DFT results

wurtzite GaN (P63mc), complex formed by calcium on the gallium site and sulfur on the nitrogen site, charge +1, spin 1/2, about Cs symmetry, nucleus: Ga with 4 N at 1.92 to 1.95 Å, 1.95 Å from the atom with the most spin, mean of 2 alike by DD-PBE0 on HSE06 geometries (remark: the isotropic part lacks core polarization) → isotropic ⁶⁹Ga hyperfine coupling a -92.5 MHz, axial ⁶⁹Ga hyperfine coupling b (A∥ = a + 2b) 1.53 MHz
beta-Ga2O3 (C2/m), technetium on the gallium site, charge +1, spin 3/2, on the Ga site with 6 O at a mean 2.00 Å, about Cs symmetry, nucleus: Ga with 4 O at 1.82 to 1.89 Å, 3.36 Å from the atom with the most spin by DD-PBE0 on HSE06 geometries (remark: the isotropic part lacks core polarization) → isotropic ⁶⁹Ga hyperfine coupling a 12.1 MHz, axial ⁶⁹Ga hyperfine coupling b (A∥ = a + 2b) 1.05 MHz